Simulation summary

gas-phase ion-pair formation e⁻ + RuCpCl → RuCl⁺ + Cp⁻ + e⁻ by PBE0-D3(BJ)//ωB97X-D3(BJ) (remark: not checked against measurements) -> thermodynamic energy threshold E$_{thr}$ at 0 K 10.69 eV
electron-impact cracking of Co(SiH$_{3}$)(CO)$_{4}$ gas to Co(CO)$_{4}$⁺ + SiH$_{3}$ + 2e⁻ by r2SCAN-D4//ωB97X-D3(BJ) (remark: not checked against measurements; the double hybrid and the other functionals disagree; a ground state's spin is unsure) -> thermodynamic energy threshold E$_{thr}$ at 0 K 10.60 eV
a-SiO$_{2}$ (4.1 OH/nm²), reaction O-H* + Ru(tmm)(CO)3 → O-Ru(CO)3(tmm·H)* (Ru(tmm)(CO)3 = tricarbonyl(trimethylenemethane)ruthenium) at a full inhibitor layer of butyltrihydroxysilane (bound by Si(nBu)(OH)3 + H* → SiC4H11O2* + H2O; 2.8 per nm²), 1.45 nm² periodic slab model by rev-vdW-DF2//r2SCAN+rVV10 (remark: not checked against measurements; one patch of a glass that a learned potential made; the slab has a lower form) -> adsorbed-product state energy with respect to the isolated reactants 0.01 eV
adsorbed CH$_{3}$C(CH)O on Ni/Si-terminated NiSi(111) by rev-vdW-DF2 -> Bader net charge Q$_{ads}$ -1.50 e, ΔΦ$_{ads}$ at an area of 1.16 nm² per adsorbate -0.73 eV, maximum harmonic vibrational wavenumber of the adsorbate 3059 cm^-1